Calculated properties

Crystal  Space group  System  Functional  Result
rhombohedral LiMg<sub>4</sub>Pd<sub>4</sub>GeSb<sub>3</sub>  R3m  wavelength: 633, thickness: 10  GGA-PBEsol  least plasma energy over polarisations 4.81 eV; ratio of the second-greatest to the greatest of the three principal plasma energies 0.99; width of the clear window above the lowest plasmon 0.00 eV; reflectance at 633 nm 12 %; plasmonic quality −ε1/ε2 at 633 nm 0.00; lightness L* 57
hexagonal Hf<sub>3</sub>Ti  P6<sub>3</sub>/mmc  wavelength: 633, thickness: 10  r²SCAN  least plasma energy over polarisations 3.83 eV; ratio of the second-greatest to the greatest of the three principal plasma energies 0.98; reflectance at 633 nm 56 %; plasmonic quality −ε1/ε2 at 633 nm 0.00; lightness L* 81; redness a* -4